DFT (r2SCAN) run on BiLa2Te2Y [Imm2] finished: formation energy = -1.59 eV/atom
r2SCAN+SOC run on CsHgInSe2 [Cmme] finished: formation energy = -0.56 eV/atom
DFT (LDA) run on RbInI4O12 [C2] (remark: doubtful: it includes the strain energy of another functional's geometry) finished: formation energy = -0.70 eV/atom
DFT (LDA) run on CdO3Ti [Pmc2_1] (remark: doubtful: it includes the strain energy of another functional's geometry) finished: formation energy = -2.54 eV/atom [lab value: CdO3Ti (hexagonal, R-3): formation enthalpy -1186.6 kJ/mol (298 K)]
PET-OMat-S (machine-learned potential) run on C4Cr2MoTa [Cm] finished: formation energy = -0.09 eV/atom
PET-OMat-S (machine-learned potential) run on Al4CoLu [Cmcm] finished: formation energy = -0.47 eV/atom
rev-vdW-DF2 run on SbScSeTe2 [R3m] finished: formation energy = -0.78 eV/atom
r2SCAN+D3(BJ) run on Au2SiO3 [P21/m] (remark: doubtful: it includes the strain energy of another functional's geometry) finished: formation energy = -1.23 eV/atom
r2SCAN-L run on ordered Mg0.2Hg0.8S [P3m1], ordered P3m1 structure with 20% unlike-atom pairs (remark: doubtful: it includes the strain energy of another functional's geometry) finished: formation energy = -0.43 eV/atom
DFT (r2SCAN) run on Hf2NbO8Zr [C2/m] finished: formation energy = -3.53 eV/atom
PET-OMAD-S (machine-learned potential) run on Pt4In3Tl [Fmmm] (remark: doubtful: it relaxed to a cell whose proportions differ from the given one's by over 8%) finished: formation energy = -0.25 eV/atom
AM05 run on BeCu2SiTe4 [I-42m] finished: formation energy = -0.10 eV/atom